Calculated properties

Compound & Space group & System & Theory & Remark & Result \\
\hline
HgSiSe & P3m1, no. 156 & - & OFR2 & - & density of states within about 0.2 eV of the Fermi energy 0.281 states/eV per atom; mean carrier speed at the Fermi energy 7.387 10⁵ m/s \\
Ru$_2$RhAl$_4$ & R$\bar{3}$m, no. 166 & - & LDA & - & density of states within about 0.2 eV of the Fermi energy 0.412 states/eV per atom \\
CoCu3Al4 & P4/mmm & - & r²SCAN & - & density of states within about 0.2 eV of the Fermi energy 0.198 states/eV per atom; spin polarization around the Fermi energy 14.79 %; largest local spin magnetic moment μ$_{spin}$ 0.830 μ_B \\
Au$_2$AsBi & I$\bar{4}$2d, no. 122 & - & AM05 & - & density of states within about 0.2 eV of the Fermi energy 0.512 states/eV per atom \\
GeSi$_7$C$_2$ & R3m, no. 160 & -1.5% biaxial strain parallel to (11$\bar{2}$0), zero out-of-plane strain & GGA-PBEsol & - & density of states within about 0.2 eV of the Fermi energy 0.114 states/eV per atom; strain energy E$_s$ 6.820 meV atom⁻¹; average in-plane normal stress (+ tensile, − compressive) -4.618 GPa \\
Si2Te & Cmcm & - & mBEEF & - & density of states within about 0.2 eV of the Fermi energy 0.048 states/eV per atom \\
HfNbF$_6$ & Fm$\bar{3}$m, no. 225 & +1% biaxial strain parallel to (111), zero out-of-plane strain & r²SCAN & - & density of states within about 0.2 eV of the Fermi energy 1.394 states/eV per atom; strain energy E$_s$ 1.561 meV atom⁻¹; average in-plane normal stress (+ tensile, − compressive) 1.773 GPa \\
HfZrTaS6 & P3m1 & at 0.5 GPa & rev-vdW-DF2 & - & density of states within about 0.2 eV of the Fermi energy 0.300 states/eV per atom \\
Hf$_4$BC$_3$ & Pm$\bar{3}$m, no. 221 & +1.6% axial strain in the [111] direction & LDA (VWN) & - & density of states within about 0.2 eV of the Fermi energy 0.269 states/eV per atom \\
NpNi$_2$Ge$_2$ & I4/mmm, no. 139 & - & HSE12s & not the ground state & density of states within about 0.2 eV of the Fermi energy 0.422 states/eV per atom; spin polarization around the Fermi energy 8.14 %; largest local spin magnetic moment μ$_{spin}$ 3.155 μ_B \\
Nb$_2$VW$_3$ & P4/mmm, no. 123 & - & r²SCAN & - & density of states within about 0.2 eV of the Fermi energy 0.717 states/eV per atom \\
RuPtCuAl6 & P4mm & - & GGA-PBEsol & - & density of states within about 0.2 eV of the Fermi energy 0.393 states/eV per atom \\